DFT-PBEsol run on ordered Hf₃Ta₂Al₀.₅Ga₀.₅C₂ in Cm, No. 8 finished: atomic volume = 15.7 Å^3/atom
DFT (r2SCAN) run on AlCu₂Ba in Pmmn, No. 59 finished: atomic volume = 23.1 Å^3/atom